{"formula": "Zr2CoAl3", "sg": "P63/mmc", "xc": "DFT-r2SCAN", "formation enthalpy [eV atom⁻¹]": -0.6}
{"formula": "TcCo2RhP2", "sg": "Pmn21", "xc": "r2SCAN+rVV10", "formation enthalpy [eV atom⁻¹]": -0.6}
{"formula": "IrSBr", "sg": "Pmmn", "xc": "r2SCAN+rVV10", "formation enthalpy [eV atom⁻¹]": -0.4}
{"formula": "TlIn(SeO4)2", "sg": "P321", "xc": "DFT-r2SCAN", "formation enthalpy [eV atom⁻¹]": -1.0}
{"formula": "Rb2VOCl4", "sg": "P4mm", "xc": "r2SCAN+U", "formation enthalpy [eV atom⁻¹]": -2.0}
{"formula": "NaLi2BN2", "sg": "I4/mmm", "xc": "DFT-r2SCAN", "formation enthalpy [eV atom⁻¹]": -0.9}
{"formula": "KNbS2", "sg": "P63/mmc", "xc": "r2SCAN+rVV10", "formation enthalpy [eV atom⁻¹]": -1.4}
{"formula": "1T-niobium disulfide", "xc": "DFT-r2SCAN", "formation enthalpy [eV atom⁻¹]": -1.2, "experimental value": "NbS2 (phase not stated): formation enthalpy = -356 kJ/mol, or -1.23 eV/atom (298.15 K)"}
{"formula": "Li2CrI4", "sg": "C2/m", "xc": "r2SCAN+rVV10", "formation enthalpy [eV atom⁻¹]": -1.0}
{"formula": "MnFeSb", "sg": "F-43m", "xc": "DFT-r2SCAN", "formation enthalpy [eV atom⁻¹]": 0.0}
{"formula": "BiReO5", "sg": "P21", "xc": "r2SCAN+rVV10", "formation enthalpy [eV atom⁻¹]": -1.6}
{"formula": "SrIrSi2As", "sg": "I4mm", "xc": "DFT-r2SCAN", "formation enthalpy [eV atom⁻¹]": -0.7}
{"formula": "double perovskite La2ZnRhO6", "xc": "DFT-PBE", "formation enthalpy [eV atom⁻¹]": -2.2}
{"formula": "CaMn2P2", "sg": "I4/mmm", "xc": "DFT-r2SCAN", "formation enthalpy [eV atom⁻¹]": -0.9}
{"formula": "BaTiGeO5", "sg": "C2/c", "xc": "DFT-r2SCAN", "formation enthalpy [eV atom⁻¹]": -2.8}
{"formula": "GeOsS", "sg": "Pmn21", "xc": "DFT-r2SCAN", "formation enthalpy [eV atom⁻¹]": -0.3}
{"formula": "CdNi2F9", "sg": "P1", "xc": "r2SCAN+U", "formation enthalpy [eV atom⁻¹]": -1.8}
{"formula": "K2Mg2BiSb", "sg": "P4mm", "xc": "DFT-PBE", "formation enthalpy [eV atom⁻¹]": -0.5}
{"formula": "NiIrZnGa", "sg": "R-3m", "xc": "DFT-r2SCAN", "formation enthalpy [eV atom⁻¹]": -0.4}
{"formula": "Li2OsTaO6", "sg": "Pc", "xc": "DFT-r2SCAN", "formation enthalpy [eV atom⁻¹]": -2.2}
{"formula": "Sc5MnSi2", "sg": "Cmcm", "xc": "DFT-PBE", "formation enthalpy [eV atom⁻¹]": -0.4}
{"formula": "Ba2Pd4H", "sg": "F-43m", "xc": "DFT-r2SCAN", "formation enthalpy [eV atom⁻¹]": -0.6}
{"formula": "Pb2VF6", "sg": "Fm-3m", "xc": "DFT-r2SCAN", "formation enthalpy [eV atom⁻¹]": -2.6}
{"formula": "Sr3AlN3", "sg": "P63/m", "xc": "DFT-HSE06", "formation enthalpy [eV atom⁻¹]": -0.8}